Relaxed structures from a DFT study of Al(C2H5)3 adsorbed on Al-terminated γ-TiAl(110) precovered with 6.6 C2H5 per nm²

They can include metastable forms and reference structures, such as a clean host or a free molecule. Learned potentials proposed many of the starting structures, and made any amorphous part.

A slab (Al49C24H60Ti36), relaxed in rev-vdW-DF2 with the first 48 atoms held:
169
Lattice="12.1905 0 0 -4.0635 11.2331 0 0 0 30" pbc="T T F"
Al 0 1.404 6
Al 4.064 1.404 6
Al 8.127 1.404 6
Al 0 4.212 6
Al 4.064 4.212 6
Al 8.127 4.212 6
Al 0 7.021 6
Al 4.064 7.021 6
Al 8.127 7.021 6
Al 0 9.829 6
Al 4.064 9.829 6
Al 8.127 9.829 6
Ti 2.032 0 7.404
Ti 6.095 0 7.404
Ti 10.159 0 7.404
Ti 2.032 2.808 7.404
Ti 6.095 2.808 7.404
Ti 10.159 2.808 7.404
Ti -2.032 5.617 7.404
Ti 2.032 5.617 7.404
Ti 6.095 5.617 7.404
Ti -2.032 8.425 7.404
Ti 2.032 8.425 7.404
Ti 6.095 8.425 7.404
Al 0 1.404 8.808
Al 4.064 1.404 8.808
Al 8.127 1.404 8.808
Al 0 4.212 8.808
Al 4.064 4.212 8.808
Al 8.127 4.212 8.808
Al 0 7.021 8.808
Al 4.064 7.021 8.808
Al 8.127 7.021 8.808
Al 0 9.829 8.808
Al 4.064 9.829 8.808
Al 8.127 9.829 8.808
Ti 2.032 0 10.212
Ti 6.095 0 10.212
Ti 10.159 0 10.212
Ti 2.032 2.808 10.212
Ti 6.095 2.808 10.212
Ti 10.159 2.808 10.212
Ti -2.032 5.617 10.212
Ti 2.032 5.617 10.212
Ti 6.095 5.617 10.212
Ti -2.032 8.425 10.212
Ti 2.032 8.425 10.212
Ti 6.095 8.425 10.212
Al 0.009 1.436 11.631
Al 8.128 1.374 11.579
Al 0.012 4.238 11.615
Al 4.061 4.203 11.613
Al 8.144 4.223 11.613
Al -0.014 7.025 11.604
Al 8.145 7.034 11.634
Al -0.005 9.825 11.601
Al 8.133 9.816 11.588
Al 4.052 1.404 11.684
Al 4.049 7.008 11.685
Al 4.039 9.817 11.666
Ti 10.174 0.022 12.897
Ti 1.977 0.016 13.048
Ti 6.209 2.729 13.008
Ti 10.132 2.832 12.954
Ti 6.207 5.59 13.009
Ti 6.086 8.415 13
Ti 1.969 2.839 13.137
Ti -2.043 5.683 13.068
Ti -2.041 8.423 13.104
Ti 1.996 8.419 13.085
Ti 2.011 11.192 13.09
Ti 2.017 5.597 13.151
Al 4.37 4.181 14.204
Al 8.238 1.35 14.264
Al -0.204 4.203 14.291
Al 0.039 7.038 14.276
Al 8.018 9.83 14.252
Al -0.102 9.861 14.273
Al -0.09 1.366 14.569
Al 4.018 1.417 14.577
Al 4.255 7.006 14.628
Al 7.908 4.144 14.758
H 2.591 8.94 14.938
H 9.629 6.13 15.021
C 1.848 9.806 15.038
Al 5.196 9.892 15.038
H 2.488 10.753 15.032
H 2.307 5.084 15.146
C -1.876 7.031 15.098
Al 7.121 7.131 15.071
H -2.545 7.954 15.053
H 2.2 3.25 15.181
C 1.59 4.208 15.26
H 9.489 3.118 16.441
C 1.328 9.669 16.502
H 11.003 0.421 16.568
C -0.41 1.204 16.569
C 3.99 1.574 16.604
C 8.815 3.982 16.593
H 3.993 4.491 16.642
H 9.496 4.846 16.64
C 3.871 6.693 16.622
C -1.368 7.011 16.567
H 0.255 9.912 16.626
H 2.776 6.776 16.747
H 3.216 2.326 16.831
H 5.71 2.896 16.826
C 1.184 4.292 16.759
H -0.697 6.162 16.756
H -0.83 7.936 16.82
H 1.398 0.011 16.915
H 8.095 0.911 16.913
H 1.46 8.634 16.851
H 3.606 0.638 17.038
H 11.286 2.091 17.002
H 0.241 3.775 16.989
C 7.472 7.365 17.035
H -3.124 8.892 17.04
C 4.689 10.042 16.98
H 6.072 1.204 17.116
H 1.078 5.344 17.058
H 3.757 9.464 17.061
H 5.464 5.296 17.171
C 4.367 5.371 17.203
H 4.298 7.518 17.211
H 7.444 9.546 17.235
H 1.856 10.345 17.19
C 5.301 1.972 17.262
H -2.199 6.916 17.28
C 0.765 0.755 17.426
H 1.96 3.856 17.406
H 8.053 6.515 17.423
H 6.474 7.254 17.496
C 8.085 8.691 17.497
C 8.553 0.189 17.615
H 5.419 9.458 17.565
H 1.422 1.596 17.689
H 9.501 0.639 17.937
C 8.102 3.829 17.942
H 7.613 2.853 18.038
H 7.33 4.595 18.109
H 4.054 5.213 18.252
H 0.409 0.258 18.357
H 5.202 2.138 18.352
H 7.897 0.148 18.501
H -1.238 10.074 18.482
H 8.231 8.725 18.592
H 8.82 3.911 18.778
H 2.875 2.623 19.29
C -0.825 10.16 19.501
H -0.063 10.957 19.47
H 0.674 3.998 19.567
H -0.297 9.214 19.715
H 6.691 10.521 19.709
H 11.022 1.833 19.95
C 2.281 2.643 20.224
H 2.104 4.85 20.181
C 1.478 3.952 20.32
Al 1.205 0.981 20.352
H -2.68 9.649 20.514
C -1.935 10.464 20.52
C 11.448 1.129 20.692
C 6.596 11.043 20.676
H 5.517 11.19 20.852
H 3.045 2.619 21.026
H 0.987 4.05 21.3
H 6.959 10.345 21.446
H -1.503 10.443 21.541
H 11.303 1.638 21.663

A slab (Al49C24H60Ti36), relaxed in rev-vdW-DF2 with the first 48 atoms held:
169
Lattice="12.1905 0 0 -4.0635 11.2331 0 0 0 30" pbc="T T F"
Al 0 1.404 6
Al 4.064 1.404 6
Al 8.127 1.404 6
Al 0 4.212 6
Al 4.064 4.212 6
Al 8.127 4.212 6
Al 0 7.021 6
Al 4.064 7.021 6
Al 8.127 7.021 6
Al 0 9.829 6
Al 4.064 9.829 6
Al 8.127 9.829 6
Ti 2.032 0 7.404
Ti 6.095 0 7.404
Ti 10.159 0 7.404
Ti 2.032 2.808 7.404
Ti 6.095 2.808 7.404
Ti 10.159 2.808 7.404
Ti -2.032 5.617 7.404
Ti 2.032 5.617 7.404
Ti 6.095 5.617 7.404
Ti -2.032 8.425 7.404
Ti 2.032 8.425 7.404
Ti 6.095 8.425 7.404
Al 0 1.404 8.808
Al 4.064 1.404 8.808
Al 8.127 1.404 8.808
Al 0 4.212 8.808
Al 4.064 4.212 8.808
Al 8.127 4.212 8.808
Al 0 7.021 8.808
Al 4.064 7.021 8.808
Al 8.127 7.021 8.808
Al 0 9.829 8.808
Al 4.064 9.829 8.808
Al 8.127 9.829 8.808
Ti 2.032 0 10.212
Ti 6.095 0 10.212
Ti 10.159 0 10.212
Ti 2.032 2.808 10.212
Ti 6.095 2.808 10.212
Ti 10.159 2.808 10.212
Ti -2.032 5.617 10.212
Ti 2.032 5.617 10.212
Ti 6.095 5.617 10.212
Ti -2.032 8.425 10.212
Ti 2.032 8.425 10.212
Ti 6.095 8.425 10.212
Al 0.008 1.412 11.608
Al 4.054 1.389 11.645
Al 8.123 1.408 11.605
Al 0.02 4.239 11.63
Al 4.067 4.207 11.588
Al 0.002 7.039 11.588
Al 4.058 7.041 11.64
Al 0.001 9.819 11.595
Al 8.123 9.787 11.583
Al 8.143 4.218 11.702
Al 8.133 6.997 11.682
Al 4.042 9.854 11.664
Ti 10.186 0.032 12.909
Ti 2.029 2.815 12.958
Ti 10.233 2.856 13.026
Ti 6.072 5.57 13.035
Ti 2.07 5.658 12.985
Ti 6.048 8.417 13.018
Ti -2.073 11.177 13.003
Ti 6.033 0.002 13.093
Ti 6.084 2.769 13.055
Ti -1.929 5.621 13.093
Ti -2.017 8.377 13.088
Ti 2.023 8.489 13.09
Al 8.039 9.782 14.237
Al 8.22 1.382 14.258
Al 4.017 4.202 14.256
Al 0.128 7.02 14.267
Al -0.111 9.855 14.278
Al 0.145 1.348 14.56
Al 3.792 1.42 14.643
Al 0.021 4.206 14.633
Al 7.921 4.156 14.707
Al 4.148 6.989 14.67
C -1.826 7.021 15.04
H -2.598 7.865 14.95
H 2.6 9.024 14.956
C 1.832 9.871 15.049
H 2.446 10.836 15.037
H 9.77 6.057 15.051
Al 7.029 7.127 15.101
Al 5.173 9.896 15.055
H 11.106 0.191 16.42
H 9.5 3.154 16.416
C 11.799 1.048 16.49
H 1.46 3.474 16.546
H 1.363 5.209 16.538
C -1.282 7.21 16.485
C 1.31 9.733 16.51
C 8.804 4.002 16.552
C 0.728 4.303 16.558
H 9.472 4.876 16.62
H 0.249 10.021 16.635
C 3.902 1.597 16.65
H 5.628 2.928 16.715
H -0.297 6.741 16.656
C 3.821 6.746 16.676
H -1.182 8.28 16.708
H 11.172 1.891 16.82
H 3.652 4.556 16.75
H 2.743 6.939 16.83
H 1.401 8.692 16.849
H 8.034 0.916 16.92
H 3.135 2.36 16.876
H 8.947 8.951 16.931
C 7.507 7.286 17.042
C 4.666 10.064 16.992
H 3.547 0.679 17.143
H 6.006 1.255 17.092
H 3.731 9.494 17.092
H -2.646 11.225 17.123
C 5.241 2.032 17.225
H 5.263 5.171 17.16
H -1.961 6.773 17.233
H 4.352 7.528 17.238
H 1.863 10.381 17.205
C 4.187 5.382 17.258
H 8.181 6.461 17.314
C 0.702 0.736 17.505
C 8.082 8.62 17.529
H 7.343 9.431 17.473
C 8.554 0.222 17.606
H 6.567 7.07 17.582
H 5.395 9.48 17.578
H 9.517 0.693 17.844
H 1.279 1.637 17.757
C 8.052 3.833 17.876
C -0.061 4.26 17.87
H 7.576 2.849 17.952
H -0.625 3.326 17.994
H 7.263 4.585 18.021
H -0.793 5.074 17.96
H 5.184 2.264 18.304
H 3.928 5.292 18.329
H 0.264 0.309 18.432
H 7.965 0.194 18.539
H -1.222 10.019 18.487
H 8.422 8.568 18.579
H 8.745 3.923 18.733
H 0.618 4.344 18.736
H 2.692 2.888 19.155
C -0.839 10.027 19.52
H 0.005 10.737 19.543
H -0.424 9.022 19.716
H 6.686 10.938 19.862
H 11.336 2.193 20.209
C 2.685 2.553 20.21
Al 1.416 1.039 20.408
H 3.712 2.188 20.392
H -2.779 9.696 20.45
C -1.946 10.418 20.512
C 10.77 0.188 20.853
C -0.475 1.4 20.881
H 1.376 4.152 20.965
H 3.093 4.593 20.955
H 9.728 0.457 21.096
C 2.392 3.758 21.123
H -1.558 10.31 21.545
H 7.019 10.648 21.572
H -0.495 1.862 21.886
H 2.464 3.49 22.189

A slab (Al49C24H60Ti36), relaxed in rev-vdW-DF2 with the first 48 atoms held:
169
Lattice="12.1905 0 0 -4.0635 11.2331 0 0 0 30" pbc="T T F"
Al 0 1.404 6
Al 4.064 1.404 6
Al 8.127 1.404 6
Al 0 4.212 6
Al 4.064 4.212 6
Al 8.127 4.212 6
Al 0 7.021 6
Al 4.064 7.021 6
Al 8.127 7.021 6
Al 0 9.829 6
Al 4.064 9.829 6
Al 8.127 9.829 6
Ti 2.032 0 7.404
Ti 6.095 0 7.404
Ti 10.159 0 7.404
Ti 2.032 2.808 7.404
Ti 6.095 2.808 7.404
Ti 10.159 2.808 7.404
Ti -2.032 5.617 7.404
Ti 2.032 5.617 7.404
Ti 6.095 5.617 7.404
Ti -2.032 8.425 7.404
Ti 2.032 8.425 7.404
Ti 6.095 8.425 7.404
Al 0 1.404 8.808
Al 4.064 1.404 8.808
Al 8.127 1.404 8.808
Al 0 4.212 8.808
Al 4.064 4.212 8.808
Al 8.127 4.212 8.808
Al 0 7.021 8.808
Al 4.064 7.021 8.808
Al 8.127 7.021 8.808
Al 0 9.829 8.808
Al 4.064 9.829 8.808
Al 8.127 9.829 8.808
Ti 2.032 0 10.212
Ti 6.095 0 10.212
Ti 10.159 0 10.212
Ti 2.032 2.808 10.212
Ti 6.095 2.808 10.212
Ti 10.159 2.808 10.212
Ti -2.032 5.617 10.212
Ti 2.032 5.617 10.212
Ti 6.095 5.617 10.212
Ti -2.032 8.425 10.212
Ti 2.032 8.425 10.212
Ti 6.095 8.425 10.212
Al 0.033 1.359 11.561
Al 4.048 1.427 11.594
Al 0.032 4.224 11.599
Al 4.07 4.237 11.605
Al 8.116 4.206 11.619
Al 0.006 7.025 11.59
Al -0.006 9.806 11.611
Al 8.138 9.771 11.61
Al 8.093 1.414 11.655
Al 8.117 6.984 11.718
Al 4.059 7.073 11.685
Al 4.018 9.861 11.718
Ti 10.213 0.009 12.927
Ti 2.014 2.764 12.907
Ti 10.346 2.77 12.993
Ti -1.949 5.559 13.043
Ti 2.02 5.678 13.005
Ti -1.98 11.146 12.971
Ti 5.866 0.064 13.132
Ti -1.979 8.347 13.068
Ti 6.066 8.444 13.101
Ti 1.917 8.528 13.136
Ti 5.91 2.832 13.235
Ti 6.07 5.551 13.166
Al 8.288 4.021 14.202
Al 0.112 1.298 14.252
Al 8.247 1.346 14.268
Al 3.768 4.184 14.279
Al 0.11 6.956 14.326
Al 8.186 9.816 14.28
Al 0.157 4.114 14.601
Al 3.779 1.41 14.733
Al 4.004 7.063 14.662
H 2.715 10.862 14.69
H 9.511 6.057 14.803
H 2.682 9.034 14.842
Al -0.148 9.822 14.822
C -1.894 6.882 14.947
H -2.512 7.849 14.95
C 2.008 9.973 14.973
H 6.103 5.199 15.266
Al 6.96 7.403 15.266
Al 5.613 10.098 15.288
C 5.544 4.212 15.366
H 4.658 4.614 15.942
H 6.157 2.307 16.309
C -1.455 6.668 16.417
H -1.95 9.219 16.427
C 6.263 3.39 16.452
H 7.346 3.601 16.464
C 2.114 10.195 16.497
H 3.272 3.068 16.579
C 0.21 3.788 16.628
H -0.382 6.873 16.6
H 2.466 7.115 16.613
H 2.247 1.68 16.69
C 3.316 1.966 16.66
H 0.431 2.71 16.709
H -1.621 5.621 16.695
C 3.568 7.199 16.664
C -1.035 9.781 16.683
H 2.115 4.818 16.795
H 8.393 6.008 16.811
H 3.163 10.42 16.761
H -1.407 10.812 16.8
H 1.513 11.06 16.807
H 3.764 8.259 16.891
H -0.84 3.917 16.963
C 7.533 6.662 17.036
H 10.384 0.37 17.145
H -2 7.309 17.117
H 1.806 9.319 17.074
C 6.077 10.526 17.203
H 6.74 5.955 17.33
H 7.054 10.026 17.344
C 1.232 4.606 17.416
H 9.302 2.211 17.534
H 5.877 3.649 17.453
H 4.058 5.292 17.698
H 0.831 5.581 17.732
H 8.979 3.915 17.856
C 4.077 6.382 17.858
H 5.044 1.47 17.976
C 3.955 1.616 18.014
H 0.053 8.336 17.974
H 8.553 8.39 17.961
C -0.486 9.295 18.032
H 5.105 6.652 18.128
C 7.862 7.573 18.227
C 9.297 2.97 18.338
H 1.597 4.096 18.325
H 3.52 0.701 18.436
C 5.2 10.269 18.431
H 4.295 10.896 18.426
H 4.869 9.221 18.504
H 0.212 10.014 18.479
H 0.51 1.305 18.586
H 6.956 8.049 18.629
H 3.773 2.413 18.755
H 3.456 6.569 18.752
H -1.302 9.155 18.763
H 7.26 2.401 19.011
Al -1.083 3.246 19.118
H 8.327 7.007 19.052
H -1.124 5.792 19.226
C 8.268 2.59 19.421
H 5.741 10.502 19.364
C 0.059 1.671 19.529
H 11.562 0.857 19.831
H 8.562 1.677 19.965
C -0.935 5.022 20
H 8.159 3.39 20.172
H 1.215 5.418 20.24
H 1.866 2.634 20.333
C 1.152 1.839 20.597
H 10.35 5.071 20.639
H 1.738 0.916 20.748
C 0.29 5.417 20.838
H 0.19 6.425 21.276
H 0.724 2.112 21.574
H 0.453 4.717 21.671

A slab (Al49C24H60Ti36), relaxed in rev-vdW-DF2 with the first 48 atoms held:
169
Lattice="12.1905 0 0 -4.0635 11.2331 0 0 0 30" pbc="T T F"
Al 0 1.404 6
Al 4.064 1.404 6
Al 8.127 1.404 6
Al 0 4.212 6
Al 4.064 4.212 6
Al 8.127 4.212 6
Al 0 7.021 6
Al 4.064 7.021 6
Al 8.127 7.021 6
Al 0 9.829 6
Al 4.064 9.829 6
Al 8.127 9.829 6
Ti 2.032 0 7.404
Ti 6.095 0 7.404
Ti 10.159 0 7.404
Ti 2.032 2.808 7.404
Ti 6.095 2.808 7.404
Ti 10.159 2.808 7.404
Ti -2.032 5.617 7.404
Ti 2.032 5.617 7.404
Ti 6.095 5.617 7.404
Ti -2.032 8.425 7.404
Ti 2.032 8.425 7.404
Ti 6.095 8.425 7.404
Al 0 1.404 8.808
Al 4.064 1.404 8.808
Al 8.127 1.404 8.808
Al 0 4.212 8.808
Al 4.064 4.212 8.808
Al 8.127 4.212 8.808
Al 0 7.021 8.808
Al 4.064 7.021 8.808
Al 8.127 7.021 8.808
Al 0 9.829 8.808
Al 4.064 9.829 8.808
Al 8.127 9.829 8.808
Ti 2.032 0 10.212
Ti 6.095 0 10.212
Ti 10.159 0 10.212
Ti 2.032 2.808 10.212
Ti 6.095 2.808 10.212
Ti 10.159 2.808 10.212
Ti -2.032 5.617 10.212
Ti 2.032 5.617 10.212
Ti 6.095 5.617 10.212
Ti -2.032 8.425 10.212
Ti 2.032 8.425 10.212
Ti 6.095 8.425 10.212
Al 0.014 1.414 11.611
Al 4.047 1.383 11.633
Al 8.126 1.405 11.605
Al 0.018 4.238 11.632
Al 4.06 4.205 11.58
Al -0.002 7.032 11.592
Al 4.054 7.049 11.635
Al 0.003 9.814 11.596
Al 8.135 9.789 11.583
Al 8.129 4.214 11.691
Al 8.137 6.998 11.681
Al 4.039 9.86 11.666
Ti 10.202 0.038 12.901
Ti 6.034 2.745 13.018
Ti 2.018 2.812 12.963
Ti 6.044 5.591 12.974
Ti 2.065 5.653 12.983
Ti 6.051 8.442 13.016
Ti -2.057 11.177 13.002
Ti 6.026 -0.001 13.111
Ti 10.228 2.853 13.056
Ti -1.944 5.591 13.122
Ti -2.014 8.366 13.095
Ti 2.02 8.483 13.09
Al 8.243 1.374 14.25
Al 4.044 4.198 14.247
Al 8.06 9.805 14.236
Al 0.122 7.01 14.269
Al -0.112 9.845 14.283
Al 8.063 4.14 14.525
Al 0.285 1.332 14.651
Al 3.843 1.441 14.677
Al 0.077 4.203 14.661
Al 4.162 6.972 14.652
C -1.831 7.002 15.045
H -2.608 7.841 14.956
H 2.6 9.003 14.955
H 9.762 6.026 15.058
Al 7.006 7.26 15.104
C 1.828 9.844 15.061
Al 5.188 9.928 15.06
H 2.436 10.812 15.06
H 11.064 0.275 16.419
C 11.778 1.111 16.537
H 7.06 3.063 16.511
H 1.522 3.483 16.541
C 7.678 3.976 16.504
H 1.449 5.22 16.509
C -1.294 7.177 16.493
C 1.31 9.68 16.523
C 0.804 4.324 16.575
C 3.738 1.445 16.698
H 11.139 1.989 16.723
H 3.727 4.552 16.749
H -0.293 6.737 16.651
C 3.776 6.762 16.651
H 2.692 6.962 16.726
H -1.228 8.245 16.742
H 0.256 9.984 16.662
H 7.003 4.781 16.83
H 1.385 8.629 16.832
H 2.954 2.19 16.921
H 3.287 0.482 16.993
H 7.986 0.912 17.012
C 7.505 7.314 17.041
H 8.936 8.987 16.963
C 4.665 10.071 16.993
H 9.564 3.059 17.078
H 3.733 9.494 17.077
H 5.866 1.203 17.186
H -1.954 6.695 17.229
H 4.271 7.565 17.215
H 1.882 10.296 17.23
C 4.089 5.429 17.32
H 8.187 6.483 17.272
C 8.863 3.822 17.446
C 4.976 1.743 17.541
H 5.229 2.812 17.507
H 9.439 4.753 17.542
H 5.17 5.282 17.467
H 7.343 9.445 17.549
H 6.573 7.074 17.586
C 8.082 8.633 17.564
H 5.394 9.476 17.569
H -2.896 11.222 17.561
C 8.544 0.207 17.654
C 0.492 0.839 17.737
H 9.506 0.687 17.877
C 0.089 4.31 17.928
H 1.123 1.703 17.985
H -0.539 3.422 18.068
H -0.559 5.183 18.081
H 3.575 5.332 18.304
H 8.555 3.524 18.464
H 7.984 0.132 18.603
H -0.1 0.602 18.64
H 4.834 1.479 18.603
H 8.439 8.547 18.606
H 0.823 4.315 18.753
H 2.624 7.807 19.161
H 2.937 3.063 19.355
H 6.42 4.125 19.42
H 5.191 7.917 19.397
H 7.641 6.356 19.74
H 3.154 9.311 19.941
C 3.131 8.213 20.053
C 4.533 7.607 20.231
C 6.345 4.696 20.365
Al 4.601 5.633 20.401
C 2.907 3.164 20.453
H 8.528 5.024 20.503
H 2.069 5.178 20.515
C 7.584 5.593 20.533
H 3.765 2.596 20.845
H 1.992 2.652 20.796
C 2.959 4.638 20.887
H 2.483 7.988 20.914
H 5.016 8.042 21.128
H 6.334 3.918 21.152
H 7.566 6.135 21.493
H 2.874 4.698 21.991

A slab (Al49C24H60Ti36), relaxed in rev-vdW-DF2 with the first 48 atoms held:
169
Lattice="12.1905 0 0 -4.0635 11.2331 0 0 0 30" pbc="T T F"
Al 0 1.404 6
Al 4.064 1.404 6
Al 8.127 1.404 6
Al 0 4.212 6
Al 4.064 4.212 6
Al 8.127 4.212 6
Al 0 7.021 6
Al 4.064 7.021 6
Al 8.127 7.021 6
Al 0 9.829 6
Al 4.064 9.829 6
Al 8.127 9.829 6
Ti 2.032 0 7.404
Ti 6.095 0 7.404
Ti 10.159 0 7.404
Ti 2.032 2.808 7.404
Ti 6.095 2.808 7.404
Ti 10.159 2.808 7.404
Ti -2.032 5.617 7.404
Ti 2.032 5.617 7.404
Ti 6.095 5.617 7.404
Ti -2.032 8.425 7.404
Ti 2.032 8.425 7.404
Ti 6.095 8.425 7.404
Al 0 1.404 8.808
Al 4.064 1.404 8.808
Al 8.127 1.404 8.808
Al 0 4.212 8.808
Al 4.064 4.212 8.808
Al 8.127 4.212 8.808
Al 0 7.021 8.808
Al 4.064 7.021 8.808
Al 8.127 7.021 8.808
Al 0 9.829 8.808
Al 4.064 9.829 8.808
Al 8.127 9.829 8.808
Ti 2.032 0 10.212
Ti 6.095 0 10.212
Ti 10.159 0 10.212
Ti 2.032 2.808 10.212
Ti 6.095 2.808 10.212
Ti 10.159 2.808 10.212
Ti -2.032 5.617 10.212
Ti 2.032 5.617 10.212
Ti 6.095 5.617 10.212
Ti -2.032 8.425 10.212
Ti 2.032 8.425 10.212
Ti 6.095 8.425 10.212
Al -0.028 7.038 11.544
Al 0.023 1.367 11.561
Al 8.115 1.356 11.629
Al 4.071 1.503 11.637
Al -0.041 4.206 11.565
Al 8.141 4.196 11.641
Al 4.073 4.263 11.595
Al 8.155 9.774 11.605
Al 0.003 9.865 11.575
Al 8.133 7 11.695
Al 4.08 7.039 11.756
Al 4.036 9.796 11.777
Ti 2.11 0.025 12.908
Ti 1.903 2.896 12.928
Ti 6.203 11.151 12.923
Ti 10.221 2.681 12.956
Ti -1.976 5.621 12.998
Ti -1.935 8.422 12.991
Ti 5.909 0.051 13.119
Ti 1.749 5.684 13.056
Ti 1.774 8.484 13.108
Ti 6.145 2.882 13.184
Ti 6.178 8.363 13.186
Ti 6.336 5.52 13.384
Al 3.824 4.353 14.148
Al 0.182 1.349 14.241
Al 8.226 1.257 14.24
Al 8.343 9.816 14.304
Al 8.554 4.139 14.378
Al 3.788 7.004 14.424
Al 3.932 1.594 14.575
Al -0.066 4.124 14.687
Al -0.126 6.995 14.747
H 2.723 10.741 14.7
H 2.519 8.904 14.817
Al -0.204 9.945 14.762
Al 8.956 7.08 14.982
C 1.951 9.903 14.968
H 6.083 3.029 15.321
C 6.716 3.961 15.363
Al 10.287 0.023 15.499
H 5.942 8.181 15.47
H 6.045 6.059 15.592
H 4.52 9.201 15.565
C 4.85 8.162 15.743
H 7.526 3.58 16.048
C 6.03 5.075 16.128
H 10.645 2.863 16.273
H 4.972 4.858 16.345
H -1.954 10.857 16.274
C 3.578 2.184 16.529
H 3.033 3.147 16.48
C -0.851 3.686 16.536
H -1.783 9.137 16.455
C 2.05 10.04 16.503
C -1.214 10.079 16.544
C 0.157 6.899 16.75
H 2.335 6.999 16.744
H 2.799 1.463 16.835
H -1.507 4.533 16.81
H 1.718 5.356 16.782
H 3.103 10.189 16.8
C 8.448 6.972 16.937
H 7.357 7.109 16.936
H 1.493 10.915 16.853
H 1.666 9.156 17.024
H 6.54 5.268 17.082
H 8.609 5.91 17.206
H -0.637 6.271 17.182
C 1.531 6.373 17.164
H 0.001 7.9 17.177
C 4.784 7.867 17.256
H 0.717 2.459 17.467
H 5.241 3.205 17.541
H 4.855 6.799 17.499
C 6.506 11.2 17.467
H 5.406 1.46 17.552
C 4.667 2.273 17.605
H 11.481 0.559 17.666
C 0.004 3.262 17.723
H 3.83 8.216 17.671
H 6.78 10.161 17.723
H 5.588 8.381 17.808
H 8.786 8.916 17.893
C -0.778 10.274 17.996
H 9.105 1.479 18.084
H 0.59 4.09 18.143
C 9.001 7.85 18.064
H -2.103 7.75 18.189
H 4.461 11.048 18.248
H -0.209 11.198 18.153
C 9.415 0.455 18.349
H 1.672 6.355 18.26
H 8.843 3.748 18.405
H -0.156 9.447 18.371
H -0.618 2.832 18.544
H 4.233 2.248 18.621
H -1.658 10.327 18.662
H 8.539 7.577 19.03
H 9.689 0.463 19.417
H 8.46 5.122 19.427
C 8.743 4.054 19.467
H -0.554 6.079 19.459
H 6.65 3.358 19.631
H 0 1.071 20.02
C 7.622 3.243 20.14
H 7.85 2.166 20.159
Al 10.534 3.932 20.324
H 1.484 4.768 20.304
C -0.557 5.571 20.44
H 0.996 2.236 20.904
C 0.123 1.571 20.994
C 0.879 5.411 20.964
H 1.411 6.374 21.048
H -1.115 6.266 21.1
H 7.47 3.552 21.186
C 11.043 2.343 21.402
H 10.191 1.644 21.468
H 0.386 0.788 21.724
H 0.899 4.944 21.961
H 11.18 2.726 22.433
